First-principles data

We ran PBEsol on BaWS4 (I41/amd) and found that its directional harmonic mean hole mass ⟨1/m_h*⟩⁻¹ is 2.202 m₀, its elastic modulus C11 is 47.93 GPa, its elastic modulus C12 is 7.82 GPa, its elastic modulus C13 is 14.75 GPa and its elastic modulus C33 is 83.29 GPa. When trigonal ordered Mg0.5Zn0.5S0.75Te0.25 (P3m1, No. 156) is calculated with r2SCAN, the directional harmonic mean hole mass ⟨1/m_h*⟩⁻¹ is 0.456 m₀. When tetragonal Sr3Ga2O6 (I4/mmm, No. 139) is calculated with PBEsol, the directional harmonic mean hole mass ⟨1/m_h*⟩⁻¹ is 1.074 m₀, the Voigt–Reuss–Hill shear modulus is 57.00 GPa, the Hill Young's modulus E_H is 148.1 GPa, the elastic modulus C11 is 179.2 GPa and the elastic modulus C12 is 136.6 GPa. We ran r2SCAN on tetragonal MgLi2SnS4 (I-42m, No. 121) (remark: doubtful) and found that its directional harmonic mean hole mass ⟨1/m_h*⟩⁻¹ is 0.796 m₀. When triclinic Cs2RbBi3Te2SSe3 (P1, No. 1) is calculated with LDA (remark: doubtful), the directional harmonic mean hole mass ⟨1/m_h*⟩⁻¹ is 0.847 m₀. We ran HLE17 on tetragonal Ga2AlP2Sb (I-4m2, No. 119) and found that its directional harmonic mean hole mass ⟨1/m_h*⟩⁻¹ is 0.214 m₀. We ran r2SCAN on ScPdAs (F-43m) and found that its directional harmonic mean hole mass ⟨1/m_h*⟩⁻¹ is 0.192 m₀, its Voigt–Reuss–Hill shear modulus is 42.31 GPa, its Hill Young's modulus E_H is 113.4 GPa, its elastic modulus C11 is 151.8 GPa and its elastic modulus C12 is 101.2 GPa. We ran r2SCAN on monoclinic ordered LiInTe0.5Se1.5 (C2, No. 5) and found that its directional harmonic mean hole mass ⟨1/m_h*⟩⁻¹ is 0.469 m₀. When monoclinic ZrSiN2O (Cc, No. 9) is calculated with LDA (remark: doubtful), the directional harmonic mean hole mass ⟨1/m_h*⟩⁻¹ is 1.853 m₀. When CsNa2LaCl6 (R3) is calculated with r2SCAN (remark: doubtful), the directional harmonic mean hole mass ⟨1/m_h*⟩⁻¹ is 3.025 m₀. When trigonal ordered Mg0.25Cd0.25Hg0.5Se (P3m1, No. 156) is calculated with r2SCAN, the directional harmonic mean hole mass ⟨1/m_h*⟩⁻¹ is 0.117 m₀. We ran rVV10 on tetragonal VNO5 (P4/nmm, No. 129) and found that its directional harmonic mean hole mass ⟨1/m_h*⟩⁻¹ is 1.994 m₀, its Voigt–Reuss–Hill shear modulus is 40.41 GPa, its Hill Young's modulus E_H is 105.0 GPa, its elastic modulus C11 is 280.4 GPa and its elastic modulus C12 is 141.0 GPa.